First-principles data

compound & symmetry & theory & result \\
\hline
HgPSe2S & P-1 & r2SCAN+rVV10 & electron effective mass 0.46 m_e \\
Li2Sb & F-43m & r2SCAN meta-GGA & ratio of the second-greatest to the greatest of the three principal plasma energies 1 \\